Simulation summary

crystal	symmetry	case	method	remark	mean size of an atom's magnetic moment [μB]	largest size of an atom's magnetic moment [μB]
vanadium trialuminide	I4/mmm, #139	randomly placed V atoms on Al sites, D022 structure, 6.2 per 100 lattice sites, or 8% of the Al sites, begun with parallel moments	LDA on PBEsol geometries	-	0.00	0.01
Os2Al3	I4/mmm, #139	antisite disorder, long-range order parameter 0.00, where 1 is ordered and 0 random, begun with parallel moments	DFT-PBEsol	the lattice partly rebuilt itself on relaxing; a cell changed shape, which a film might not allow	0.00	0.00
amorphous phase of Co80Si20	-	melt-quenched, begun with parallel moments	LDA on PBEsol geometries	a learned potential made the glass	0.83	1.68
cobalt metal	P63/mmc, #194	randomly placed P atoms on Co sites, 3.1 per 100 host sites, ferromagnetic initial configuration	r²SCAN on PBEsol geometries	this functional tends to overestimate metals' moments	1.69	1.80
cobalt monosilicide	P213, #198	randomly placed Co atoms on Si sites, defect concentration 24% on the Si sublattice, 12.0 per 100 sites overall, FM starting configuration	r²SCAN on PBEsol geometries	this functional tends to overestimate metals' moments	0.64	1.99